Relaxed structures from a DFT study of the step F* + BF2* → BF3 (earlier: BF3 dissociates at its bond to F) on bare Mo(110)

They can include metastable forms, forms that only their symmetry keeps from distorting, and reference structures, such as a clean host or a free molecule. Many lattices were held, and may come from another functional. Learned potentials proposed many of the starting structures, and made any amorphous part.

A slab (1 B, 3 F and 64 Mo atoms), relaxed in r2SCAN+rVV10 with the first 32 atoms held:
68
Lattice="10.8912 0 0 -3.6304 10.2683 0 0 0 20" pbc="T T F"
Mo 0.908 1.284 4.75
Mo 3.63 1.284 4.75
Mo 6.353 1.284 4.75
Mo 9.076 1.284 4.75
Mo 0 3.851 4.75
Mo 2.723 3.851 4.75
Mo 5.446 3.851 4.75
Mo 8.168 3.851 4.75
Mo -0.908 6.418 4.75
Mo 1.815 6.418 4.75
Mo 4.538 6.418 4.75
Mo 7.261 6.418 4.75
Mo -1.815 8.985 4.75
Mo 0.908 8.985 4.75
Mo 3.63 8.985 4.75
Mo 6.353 8.985 4.75
Mo 0 0 6.973
Mo 2.723 0 6.973
Mo 5.446 0 6.973
Mo 8.168 0 6.973
Mo -0.908 2.567 6.973
Mo 1.815 2.567 6.973
Mo 4.538 2.567 6.973
Mo 7.261 2.567 6.973
Mo -1.815 5.134 6.973
Mo 0.908 5.134 6.973
Mo 3.63 5.134 6.973
Mo 6.353 5.134 6.973
Mo -2.723 7.701 6.973
Mo 0 7.701 6.973
Mo 2.723 7.701 6.973
Mo 5.446 7.701 6.973
Mo 0.9 1.292 9.213
Mo 3.636 1.259 9.164
Mo 6.346 1.284 9.204
Mo 9.066 1.286 9.202
Mo 2.726 3.847 9.227
Mo 8.167 3.846 9.198
Mo -0.003 3.852 9.222
Mo 5.445 3.853 9.197
Mo -0.91 6.422 9.196
Mo 1.815 6.421 9.203
Mo 4.535 6.424 9.201
Mo 7.262 6.418 9.196
Mo -1.815 8.985 9.201
Mo 0.907 8.983 9.197
Mo 3.629 8.984 9.208
Mo 6.353 8.986 9.209
Mo 2.726 0.021 11.314
Mo 5.43 0.021 11.31
Mo 8.182 0.003 11.328
Mo 7.305 2.571 11.323
Mo 6.368 5.128 11.314
Mo 0.831 5.179 11.336
Mo 8.993 5.185 11.33
Mo -2.717 7.706 11.326
Mo 0.01 7.667 11.326
Mo 2.725 7.706 11.312
Mo 5.429 7.72 11.321
Mo 7.251 10.252 11.314
Mo 1.885 2.496 11.353
Mo 4.501 2.601 11.392
Mo 9.94 2.589 11.368
Mo 3.64 5.135 11.366
F 0.642 3.441 12.809
B 3.903 3.573 13.365
F 3.268 4.767 13.683
F 4.3 2.926 14.451

A slab (1 B, 3 F and 64 Mo atoms), relaxed in rev-vdW-DF2 with the first 32 atoms held:
68
Lattice="10.8912 0 0 -3.6304 10.2683 0 0 0 20" pbc="T T F"
Mo 0.908 1.284 4.75
Mo 3.63 1.284 4.75
Mo 6.353 1.284 4.75
Mo 9.076 1.284 4.75
Mo 0 3.851 4.75
Mo 2.723 3.851 4.75
Mo 5.446 3.851 4.75
Mo 8.168 3.851 4.75
Mo -0.908 6.418 4.75
Mo 1.815 6.418 4.75
Mo 4.538 6.418 4.75
Mo 7.261 6.418 4.75
Mo -1.815 8.985 4.75
Mo 0.908 8.985 4.75
Mo 3.63 8.985 4.75
Mo 6.353 8.985 4.75
Mo 0 0 6.973
Mo 2.723 0 6.973
Mo 5.446 0 6.973
Mo 8.168 0 6.973
Mo -0.908 2.567 6.973
Mo 1.815 2.567 6.973
Mo 4.538 2.567 6.973
Mo 7.261 2.567 6.973
Mo -1.815 5.134 6.973
Mo 0.908 5.134 6.973
Mo 3.63 5.134 6.973
Mo 6.353 5.134 6.973
Mo -2.723 7.701 6.973
Mo 0 7.701 6.973
Mo 2.723 7.701 6.973
Mo 5.446 7.701 6.973
Mo 0.9 1.293 9.208
Mo 3.635 1.26 9.16
Mo 6.347 1.284 9.198
Mo 9.066 1.286 9.196
Mo -0.002 3.849 9.215
Mo 2.725 3.848 9.222
Mo 8.168 3.846 9.192
Mo 5.445 3.853 9.191
Mo -0.909 6.422 9.191
Mo 1.816 6.42 9.198
Mo 4.534 6.423 9.196
Mo 7.261 6.419 9.19
Mo -1.815 8.986 9.196
Mo 0.908 8.983 9.193
Mo 3.63 8.985 9.203
Mo 6.353 8.985 9.203
Mo 2.726 0.017 11.308
Mo 5.43 0.022 11.305
Mo 8.18 0.001 11.321
Mo 1.884 2.501 11.347
Mo 7.3 2.571 11.315
Mo 6.367 5.13 11.308
Mo 0.832 5.172 11.328
Mo 8.997 5.183 11.32
Mo -2.719 7.706 11.32
Mo 0.009 7.672 11.319
Mo 2.726 7.707 11.307
Mo 5.432 7.718 11.316
Mo 7.249 10.254 11.307
Mo 4.51 2.598 11.377
Mo 9.943 2.591 11.357
Mo 3.636 5.137 11.356
F 0.647 3.429 12.83
B 3.919 3.566 13.36
F 3.293 4.77 13.702
F 4.318 2.891 14.442

A slab (1 B, 3 F and 64 Mo atoms), relaxed in PBEsol with the first 32 atoms held:
68
Lattice="10.8912 0 0 -3.6304 10.2683 0 0 0 20" pbc="T T F"
Mo 0.908 1.284 4.75
Mo 3.63 1.284 4.75
Mo 6.353 1.284 4.75
Mo 9.076 1.284 4.75
Mo 0 3.851 4.75
Mo 2.723 3.851 4.75
Mo 5.446 3.851 4.75
Mo 8.168 3.851 4.75
Mo -0.908 6.418 4.75
Mo 1.815 6.418 4.75
Mo 4.538 6.418 4.75
Mo 7.261 6.418 4.75
Mo -1.815 8.985 4.75
Mo 0.908 8.985 4.75
Mo 3.63 8.985 4.75
Mo 6.353 8.985 4.75
Mo 0 0 6.973
Mo 2.723 0 6.973
Mo 5.446 0 6.973
Mo 8.168 0 6.973
Mo -0.908 2.567 6.973
Mo 1.815 2.567 6.973
Mo 4.538 2.567 6.973
Mo 7.261 2.567 6.973
Mo -1.815 5.134 6.973
Mo 0.908 5.134 6.973
Mo 3.63 5.134 6.973
Mo 6.353 5.134 6.973
Mo -2.723 7.701 6.973
Mo 0 7.701 6.973
Mo 2.723 7.701 6.973
Mo 5.446 7.701 6.973
Mo 3.634 1.26 9.138
Mo 0.899 1.292 9.184
Mo 6.347 1.284 9.175
Mo 9.066 1.285 9.172
Mo -0.002 3.85 9.192
Mo 2.724 3.848 9.197
Mo 8.167 3.846 9.168
Mo 5.446 3.854 9.168
Mo -0.909 6.422 9.168
Mo 1.817 6.42 9.175
Mo 4.536 6.423 9.173
Mo 7.261 6.419 9.168
Mo -1.815 8.986 9.173
Mo 0.908 8.983 9.17
Mo 3.629 8.984 9.181
Mo 6.353 8.985 9.18
Mo 2.726 0.02 11.254
Mo 5.43 0.022 11.25
Mo 8.181 0.001 11.267
Mo 1.882 2.505 11.297
Mo 4.508 2.597 11.319
Mo 7.302 2.573 11.261
Mo 9.944 2.595 11.3
Mo 3.64 5.134 11.307
Mo 6.371 5.13 11.257
Mo 0.831 5.169 11.273
Mo 8.997 5.183 11.267
Mo -2.718 7.703 11.266
Mo 0.008 7.669 11.264
Mo 2.726 7.706 11.253
Mo 5.432 7.718 11.261
Mo 7.249 10.251 11.253
F 0.64 3.424 12.751
B 3.912 3.59 13.272
F 3.292 4.791 13.62
F 4.311 2.917 14.35
